bare Ru(0001), HfCl4 adsorbed on a full inhibitor layer of methanethiol (bound by MeSH → CH3S* + ½ H2; 6.3 per nm²), less one molecule per cell,, 1.57 nm² cell
functional: r2SCAN+rVV10
remark: not checked against measurements
adsorption energy of the intact molecule, negative when bound: -1.91 eV

gas-phase ligand-exchange reaction TaF5 + SiH2Cl2 → TaClF4 + SiH2ClF
functional: transition-state theory with Eckart tunneling on PBE0-D3(BJ)//ωB97X-D3(BJ)
remark: not checked against measurements
base-10 logarithm of the limiting high-pressure rate constant k∞ in cm³ molecule⁻¹ s⁻¹ at 100 °C: -20.2
base-10 logarithm of the limiting high-pressure rate constant k∞ in cm³ molecule⁻¹ s⁻¹ at 200 °C: -19.0
base-10 logarithm of the limiting high-pressure rate constant k∞ in cm³ molecule⁻¹ s⁻¹ at 300 °C: -18.2
base-10 logarithm of the limiting high-pressure rate constant k∞ in cm³ molecule⁻¹ s⁻¹ at 400 °C: -17.6

4-layer stack of BN in Ab Ca Ab Bc stacking, sites lettered from the bottom, anions in capitals
functional: optB86b-vdW
remark: not checked against measurements
a (constrained to the monolayer lattice constant aML): 2.510 Å
per-interface interlayer cohesive energy: 25.34 meV/Å^2
potential step (top vacuum minus bottom vacuum): 145.8 mV
out-of-plane 2D polarisation (positive upwards): 1.291 pC/m

wurtzite-type ZnO with magnesium substituted on 16.7% of the cation sites, (0001) film at -3% biaxial strain, one quasi-random Zn40Mg8O48 cell
functional: GGA-PBEsol
remark: not checked against measurements
electromechanical coupling coefficient k_t²: 4.0 %

L12 Al3Sc [Pm-3m], Li on Sc's site
functional: GGA-PBEsol
remark: not checked against measurements
diagonal component of the isotropic elastic dipole tensor, P11 = P22 = P33 (positive for lattice expansion): -1.1 eV

a-HfO2 slab with 6.7 surface OH per nm², reaction Hf(NMe2)4 → HfC8H24N4(H)* (in which the surface's O-H bond parts, with what it took from the surface in brackets; Hf(NMe2)4 = tetrakis(dimethylamido)hafnium) at a full inhibitor layer of (diethylamino)trimethylsilane (bound by SiMe3(NEt2) + H* → SiC3H9* + C4H11N; 2.5 per nm²), less one molecule per cell,, 1.19 nm² cell, gas at 10 Pa
functional: transition-state theory on optB88-vdW//r2SCAN+rVV10
remark: not checked against measurements; one patch of a glass that a learned potential made; with estimated vibrations
log10 of the rate constant from the adsorbed state in s⁻¹ at 250 °C: 6.1

pristine TiN (100) facet, O atom (bonded to C and Hf, and to Ti of the surface; one of 4 alike) of intact adsorbed Hf(OMe)4, coverage 0.86 per nm²
functional: r2SCAN on r2SCAN+rVV10 geometries
remark: the hole is probably overscreened in this small cell
O Bader charge (core-hole state, incl. hole charge): -0.76 e
extra electrons in the adsorbate's Bader volumes with the core hole relative to the ground state (overestimate of charge transfer): 0.61

2H-WSe2 [P6_3/mmc, hexagonal], Ta_W-N_Se pair, 2H polytype, at the measured lattice, charge -1, Cs symmetry
functional: GGA-PBEsol
mean N–W distance (defect N to 2 W neighbours): 2.000 Å

a-InGaZnO (In:Ga:Zn = 2:1:3), In atom (neighbours O at 2.06, 2.09, 2.11, 2.13 and 2.17 Å; nearest metal Ga at 2.86 Å; 4.71 Å from the defect) at an O vacancy holding one H (charge 0; as H on metal; the missing O was bonded to 1 In and 3 Zn; nearest metals Zn at 1.9 Å, Zn at 2.2 Å, In at 2.2 Å, Zn at 2.4 Å and Zn at 3.2 Å)
functional: LAK on r2SCAN geometries
remark: not checked against measurements; a learned potential made the glass; it may ionize in a larger cell; the isotropic part lacks core polarization; this form is never the stable one in HSE06
isotropic part of the ¹¹⁵In hyperfine tensor: 102 MHz
principal ¹¹⁵In hyperfine coupling constant of least magnitude: 98.0 MHz
principal ¹¹⁵In hyperfine coupling constant of intermediate magnitude: 98.0 MHz
largest-magnitude principal value of the ¹¹⁵In hyperfine tensor: 110 MHz

Cu2 La1 Si2 [I4/mmm, tetragonal], r2SCAN structure
functional: GGA-PBEsol
G/A (ballistic) across (001): 0.511 ×10¹⁵ S/m²
G/A (ballistic) across (100): 0.486 ×10¹⁵ S/m²
G/A (ballistic) across (110): 0.460 ×10¹⁵ S/m²
G/A (ballistic) across (101): 0.493 ×10¹⁵ S/m²
G/A (ballistic) across (111): 0.469 ×10¹⁵ S/m²

alpha-GeTe [R3m, rhombohedral], Ag_Ge
functional: DD-RSH-CAM
remark: this method missed its lab check
max. stable charge state q: 0.00 e
lowest stable net charge: -1 e

*CH3C(CH)CH3 → *CH3C(C)CH3 + *H on the Al/Co-terminated CoAl(110) facet
functional: harmonic transition-state theory on rev-vdW-DF2
remark: this method missed its lab check on barriers
log₁₀(k_−1/s⁻¹), reverse step, per site with θ = 1 for each reacting adsorbate, T = 300 °C: 5.4

*Al(CH2CHCH2)Cl2 → *Al(CH2CHCH2)Cl + *Cl on the Al/Ir-terminated IrAl(110) facet
functional: harmonic transition-state theory on RPBE//rev-vdW-DF2
log10 kf(200 °C) in s⁻¹: 10.4
log10 kf(300 °C) in s⁻¹: 10.8
log10 kf(400 °C) in s⁻¹: 11.1
log₁₀(k_−1/s⁻¹), reverse step, per site with θ = 1 for each reacting adsorbate, T = 300 °C: 10.8
log10 of the fraction of gas-phase collisions with the surface that lead to reaction at 300 °C: 0.0

bare Cu(100) substrate, ordered monolayer of the thiol C11H24S (R-SH → RS* + ½ H2, R = undecyl), 3.94 molecules per nm², 1 per cell
functional: BEEF-vdW on rev-vdW-DF2 geometries
remark: this kind of calculation missed its lab check; without the metal adatoms that real thiolates bind; such changes were mostly too negative
coating-induced work function change: -1.36 eV

the reaction CH3CCH* → CH3CC* + H* on Sc/Si-terminated ScSi(010) (axes c < a < b)
functional: optB88-vdW//rev-vdW-DF2
remark: not checked against measurements
reaction energy with each species adsorbed separately: -0.04 eV

a-InGaZnO4 (low density, 5.24 g/cc), O atom (bonded to 1 In, 1 Ga and 1 Zn; 3.80 Å from the defect) at an O vacancy holding two H (charge +2; as one H on metal and a hydroxyl; the missing O was bonded to 2 In and 2 Zn; nearest metals Zn at 1.9 Å, Zn at 2.0 Å, In at 2.3 Å, In at 2.7 Å and Ga at 3.5 Å)
functional: r2SCAN meta-GGA
remark: such values missed their lab check; a learned potential made the glass
NQCC C_Q for ¹⁷O: 5.63 MHz
quadrupole asymmetry parameter η: 0.35

hydroxyl-covered hexagonal La2O3(0001) (OH coverage 10.0 nm⁻²), aniline adsorbed, 1.20 nm² cell
functional: r2SCAN+rVV10
remark: includes a rearrangement of the surface; the slab has a lower form; the surface has many forms, and lower ones may exist
dipole moment change per cell upon adsorption (positive end outward = positive): 0.01 e Å
ZPE correction to E_ads: 0.04 eV
harmonic-limit adsorption entropy at 250 °C, 1 bar: -185 J/(mol K)

Al1 Ru1 [Pm-3m, cubic], freestanding 2.95 nm thick membrane with (110) surface orientation, made, 14 atomic layers, with 7.9 F atoms/nm² adsorbed in an ordered layer on the top face
functional: RPBE on rescaled r2SCAN geometries
remark: not checked against measurements
fluorine adsorption energy ΔE_ads per adatom (referenced to ½ F2, negative if favorable, without zero-point correction): -3.26 eV

amorphous SiO2 dried to 1.4 free OH per nm², with strained Si atoms exposed, reaction [C6H5N]H* + MoO2Cl2 → [C6H5N]MoO2Cl* + HCl at a full inhibitor layer of aniline (bound by aniline → C6H6N* + H*; 1.4 per nm²), 1.45 nm² cell, gas at 10 Pa
functional: transition-state theory on rev-vdW-DF2//r2SCAN+rVV10
remark: not checked against measurements; one patch of a glass that a learned potential made; the slab has a lower form; with estimated vibrations
log10(net TOF / s⁻¹) at 250 °C, without competing reactions: -7.0
log10(net TOF / s⁻¹) at 400 °C, without competing reactions: -5.7
log10(net TOF / s⁻¹) at 550 °C, without competing reactions: -4.9

Si(111) capped by a monolayer of Cl, one on each topmost Si, etch step (*Si)SiCl3 + HCl(g) → *SiH + SiCl4(g) (HCl breaking the last Si-Si back bond; once the site has reacted with 2 HCl), 1.15 nm² cell
functional: r2SCAN+rVV10
remark: includes the strain of a crowded layer
product-state length of the new Si-H bond: 1.47 Å

vacuum-separated ZrO2 (101) slab containing 8 cation planes and constructed from the non-centrosymmetric orthorhombic structure (space group Pca2_1), polar axis c, at -1.5% biaxial strain, bare, faces named by its polarization as cut
functional: r2SCAN+rVV10
remark: this method missed its lab check; the film left that phase as it relaxed, and what it became depends on the search
relaxation of the metal-layer spacing d_7,8 compared with the bulk crystal (first layer on the positive side of the polarization): -14.8 %

amorphous MoO3 with 4.1 OH/nm² (model of the native oxide on Mo), MoO2Cl2 adsorbed on a full inhibitor layer of butylphosphonic acid (bound by BuPO3H2 + OH* → PC4H10O3* + H2O; 3.4 per nm²), 1.46 nm² cell
functional: rev-vdW-DF2//r2SCAN+rVV10
remark: not checked against measurements; one patch of a glass that a learned potential made
adsorption energy of the intact molecule, negative when bound: -0.54 eV

an adlayer of NH on Si-terminated IrSi(011) (axes b < a < c), 1.57 nm² cell
functional: rev-vdW-DF2
remark: not checked against measurements; the surface itself rearranges
E_f per adsorbate at 10.2 nm⁻² (average, referenced to NH3(g) and H2(g)): 0.27 eV

a-Al2O3 slab with 7.2 surface OH per nm², tetrakis(dimethylamido)hafnium adsorbed on a full inhibitor layer of acetylacetone (enol) (bound by Hacac + OH* → C5H7O2* + H2O; 3.6 per nm²), less one molecule per cell,, 1.11 nm² cell, gas at 10 Pa
functional: transition-state theory on HSE06-D3(BJ)//r2SCAN+rVV10
remark: not checked against measurements; one patch of a glass that a learned potential made; the slab has a lower form; with estimated vibrations
log10 of the equilibrium fractional coverage by the intact molecule at 250 °C, ignoring reactions: -8.5